Calculated properties

Compound  Space group  Case  Functional  Remark  Result
Sr4SeTeS2  Cmmm  -  HSE  -  highest phonon frequency at q = 0 for the cell used in the calculation 198.8 cm^-1; mixing energy relative to Sr<sub>4</sub>SeTe<sub>3</sub> and Sr<sub>4</sub>SeS<sub>3</sub> in the Cmmm structure 49.05 meV per atom
bismuth selenochloride  Pmmn  -  LDA  -  cell volume per atom 28.0 Å³ per atom
PdAuZn  Cm  -  r²SCAN  without LO-TO splitting  ω<sub>max</sub>(Γ) 190 cm^-1
CrNiP  P-62m  -  HSEsol  -  density of states N(E) averaged over approximately E<sub>F</sub> ± 0.4 eV 0.179 states/eV per atom; degree of spin polarisation around E<sub>F</sub> 22.12 %; largest local spin magnetic moment μ<sub>spin</sub> 3.244 μ_B
Hf3Cu2Zn  P4/mmm  -  GGA-PBEsol  -  net spin moment 0.12 μB/atom
Na<sub>3</sub>Au<sub>3</sub>H<sub>4</sub>F<sub>2</sub>  Cm  -  vdW-DF2  -  enthalpy of formation -1.00 eV/atom
MoPt2-type VPt<sub>2</sub>  Immm  -2.25% isotropic strain within the (010) plane  r2SCAN+SOC  -  density of states N(E) averaged over approximately E<sub>F</sub> ± 0.2 eV 0.634 states/eV per atom; average electron speed at the Fermi level 4.953 10⁵ m/s; elastic strain energy 16.21 meV per atom; mean in-plane stress σ<sub>∥</sub> (positive = tensile) -8.393 GPa
AgIn2Au  I4mm  -  PET-OMAD-S (machine-learned potential)  -  enthalpy of formation -0.08 eV/atom
NbW<sub>2</sub>MoB<sub>4</sub>  Amm2  -  LDA  -  cell volume per atom 10.2 Å³ per atom
Al<sub>3</sub>AsSb<sub>2</sub>  P3m1  -  PET-OMAD-S (machine-learned potential)  -  cell volume per atom 27.0 Å³ per atom
Ir6Zn3ZrAl2  Immm  -1.5% biaxial strain in the (100) plane  PET-OMat-S (machine-learned potential)  without LO-TO splitting  ω<sub>max</sub>(Γ) 342 cm^-1
η-AuSn<sub>4</sub>  Ccce  +1.6% isotropic strain within the (001) plane  HSE  -  calculated energy gap 0.00 eV